Computed values

r2SCAN+rVV10 shifted to the HSE06 gap run on lead(IV) sulfide (space group Pa-3) finished: direct absorption at 589 nm = 13 per μm, efficiency of an ideal solar cell 0.5 μm thick by direct absorption = 18.6 %
r2SCAN+rVV10 shifted to the HSE06 gap run on AuBa₂Sb (space group Fm-3m) finished: direct absorption at 589 nm = 34 per μm, efficiency of an ideal solar cell 0.5 μm thick by direct absorption = 21.3 %
r2SCAN shifted to the HSE06 gap run on full-Heusler Fe2TaAl (space group Fm-3m) finished: direct absorption at 589 nm = 16 per μm, efficiency of an ideal solar cell 0.5 μm thick by direct absorption = 26.7 %
r2SCAN+rVV10 shifted to the HSE06 gap run on NbAg₃Te₄ (space group P-43m) finished: direct absorption at 589 nm = 0.14 per μm, efficiency of an ideal solar cell 0.5 μm thick by direct absorption = 13.0 %
r2SCAN shifted to the HSE06 gap run on Ra2Sn (space group Fm-3m) finished: direct absorption at 589 nm = 36 per μm, efficiency of an ideal solar cell 0.5 μm thick by direct absorption = 1.9 %
r2SCAN shifted to the HSE06 gap run on CoThSb (space group F-43m) finished: direct absorption at 589 nm = 72 per μm, efficiency of an ideal solar cell 0.5 μm thick by direct absorption = 14.9 %
r2SCAN shifted to the HSE06 gap run on AlAuHf (space group F-43m) finished: direct absorption at 589 nm = 29 per μm, efficiency of an ideal solar cell 0.5 μm thick by direct absorption = 25.3 %
r2SCAN shifted to the HSE06 gap run on Ta₃BiK₄O₁₂ (space group Im-3m) finished: direct absorption at 589 nm = 0.00 per μm, efficiency of an ideal solar cell 0.5 μm thick by direct absorption = 2.0 %
r2SCAN+U shifted to the HSE06 gap run on WO2 (space group Fm-3m) finished: direct absorption at 589 nm = 0.00 per μm, efficiency of an ideal solar cell 0.5 μm thick by direct absorption = 0.1 %
r2SCAN+U shifted to the HSE06 gap run on MoTaSr₂O₆ (space group Fm-3m) finished: direct absorption at 589 nm = 0.055 per μm, efficiency of an ideal solar cell 0.5 μm thick by direct absorption = 3.7 %
r2SCAN shifted to the HSE06 gap run on Ra2LaRuO6 (space group Fm-3m) finished: direct absorption at 589 nm = 0.00 per μm, efficiency of an ideal solar cell 0.5 μm thick by direct absorption = 5.7 %
r2SCAN shifted to the HSE06 gap + spin-orbit coupling run on cubic perovskite cesium lead fluoride finished: direct absorption at 589 nm = 0.00 per μm, efficiency of an ideal solar cell 0.5 μm thick by direct absorption = 7.3 %